Calculated properties

Task: estimate the HISS result for Mg2ZrIn in No. 123.
Answer: calculated band-gap energy 0.00 eV

Q: What does LDA give for Cs2AgRhCl6 in No. 164 (-1% (10-10) biaxial strain)?
A: The calculated band-gap energy is 1.18 eV.